DFT results

Compound, Symmetry, Functional, Orientationally averaged effective hole mass (harmonic average) [m_0]
Sn2Nb2O7, C2/m, HLE17, 0.836
tetragonal BaCrO4, "I41/a, #88", DFT-r2SCAN, 2.414